With PBEsol+SOC, we obtain for tetragonal Co3Al2Si [P4/mmm, #123] (ferromagnetically ordered) a magnetic moment of 0.19 μ_B/atom.
Calculations on Pd3Bi [I4/mmm] with PET-OMat-S (machine-learned potential) yield an elastic constant C44 of 31.29 GPa, a Poisson's ratio (Voigt–Reuss–Hill average) of 0.406, a longitudinal wave velocity of the polycrystalline aggregate of 3.526 km s⁻¹, a transverse elastic wave velocity in the polycrystal of 1.403 km s⁻¹ and a Debye temperature (elastic) of 181.2 K.
With DFT-PBEsol, we obtain for tetragonal Ti4Ru5Al [P4/mmm, #123] (+1.2% strain applied along the [100] axis) a density of electronic states g(E) within roughly 0.2 eV on either side of the Fermi level of 0.256 states/eV per atom, an energy relative to the unstrained structure of 2.193 meV per atom and a stress along the uniaxial loading direction (positive for tension) of 4.476 GPa.
In experiments on unstrained SrO (rock-salt, Fm-3m), the refractive index is 1.87 (at 589 nm). With HSE06+BSE, we obtain for rock-salt SrO (biaxially strained by +1% in the (110) plane) an electron–hole binding energy of the lowest direct excitonic state of 0.434 eV, an optical gap (lowest bright exciton) of 4.431 eV and a n_BSE(589 nm) of 2.071.
Calculations on monoclinic VMo2Mn6Si3 [C2/m, #12] with DFT (r2SCAN) yield an average volume per atom of 11.6 Å^3/atom.
Calculations on tetragonal NdOBiS2 [P4/nmm, #129] with rev-vdW-DF2+SOC yield a magnetic moment of 0.57 μ_B/atom.
Calculations on D022 NbPd3 [I4/mmm] (-1.5% biaxial strain in the (110) plane) with PET-OMAD-S (machine-learned potential) yield an energy relative to the unstrained structure of 7.876 meV per atom and a direction-averaged in-plane stress σ_ip (positive for tension) of -5.707 GPa.
Calculations on rhombohedral MnFeCo4Ga2 [R-3m, #166] (R-3m-type order, 50% pairs of dissimilar atoms) with r²SCAN+rVV10 (remark: doubtful: it includes the strain energy of another functional's geometry) yield an energy relative to the R-3m ordering with 100% unlike pairs of 37.41 meV per atom.